gas-phase dissociation Ge(OH)(Me-amd)⁻ (rearranged) → Ge(OH)⁻ + Me-amd, Me-amd: N,N'-dimethylacetamidinato by ωB97M-V//ωB97X-D3(BJ) (remark: not checked against measurements) -> 0 K dissociation energy 3.12 eV
the gas-phase dissociation Hf(NH2)(NMe2)3⁺ → Hf(NMe2)3⁺ + NH2 by ωB97M-V//ωB97X-D3(BJ) (remark: not checked against measurements) -> 0 K dissociation energy 2.91 eV
formation of I⁺ and CH2I by cleavage of the rearranged molecular ion CH2I2⁺ in the gas phase by ωB97M-V//ωB97X-D3(BJ) (remark: not checked against measurements) -> 0 K dissociation energy 3.32 eV
the gas-phase dissociation tBuSH⁻ (in loosely held pieces) → StBu⁻ + H, parent molecule: tert-butanethiol by ωB97M-V//ωB97X-D3(BJ) (remark: not checked against measurements; the ion is at best metastable) -> 0 K dissociation energy 1.18 eV
reaction HOBr⁺(g) → BrO(g) + H⁺(g) by ωB97M-V//ωB97X-D3(BJ) (remark: not checked against measurements) -> 0 K dissociation energy 7.09 eV
the gas-phase dissociation Fe(C2Me2)(CO)3⁻ → Fe(CO)3⁻ + MeC≡CMe, C2Me2: 2-butyne by ωB97M-V//ωB97X-D3(BJ) (remark: not checked against measurements; the double hybrid and the other functionals disagree; a ground state's spin is unsure) -> 0 K dissociation energy 1.65 eV
gas-phase dissociation GaPhCl2⁺ → GaPhCl + Cl⁺ by ωB97M-V//ωB97X-D3(BJ) (remark: not checked against measurements) -> 0 K dissociation energy 8.11 eV
gas-phase dissociation CuCp(OH)⁻ (rearranged) → Cu(OH)⁻ + Cp by ωB97M-V//ωB97X-D3(BJ) (remark: not checked against measurements; the double hybrid and the other functionals disagree) -> 0 K dissociation energy 3.44 eV
reaction InHCl2⁺(g) → InCl2(g) + H⁺(g) by ωB97M-V//ωB97X-D3(BJ) (remark: not checked against measurements) -> 0 K dissociation energy 5.81 eV
gas-phase dissociation ScCl2(NEtMe)⁻ → ScCl(NEtMe) + Cl⁻ by ωB97M-V//ωB97X-D3(BJ) (remark: not checked against measurements) -> 0 K dissociation energy 2.89 eV
gas-phase dissociation CH2FCF3⁻ (much stretched) → CF3CHF⁻ + H, parent molecule: 1,1,1,2-tetrafluoroethane by ωB97M-V//ωB97X-D3(BJ) (remark: not checked against measurements; the ion is at best metastable) -> 0 K dissociation energy 2.21 eV
cleavage of free CF3SH⁺ into CF3 and SH with the charge remaining on CF3, parent molecule: trifluoromethanethiol by ωB97M-V//ωB97X-D3(BJ) (remark: not checked against measurements) -> 0 K dissociation energy 1.62 eV